| Crystal | Symmetry | System | Functional | Remark | Result |
|---|---|---|---|---|---|
| monoclinic BaSi2 (barium silicide) | C2/m, no. 12 | Ge replacing Si (Ge_Si) (site 2 of 2), 1 out of 16 | HSE06 | doubtful: the average over energy may be far from the value at the Fermi level itself, and can even change the other way | density of electronic states g(E) within roughly 0.4 eV on either side of the Fermi level 0.302 states/eV per atom |
| hexagonal Sc3AgAl3Ge2(10-10) surface | P-62m, no. 189 | film 17.5 angstroms in thickness | r2SCAN+D3(BJ) | - | calculated band gap 0.00 eV |
| orthorhombic Si4C3Ge | Pmn21, no. 31 | neutral missing Si atom (V_Si) (next to 3 C and 1 Ge), 32-atom simulation cell | PBEsol | - | density of electronic states g(E) within roughly 0.4 eV on either side of the Fermi level 0.107 states/eV per atom |
| monoclinic TeSe2 | C2, no. 5 | sheet, 5L | r2SCAN+D3(BJ) | - | CBM effective mass 0.23 m_0 |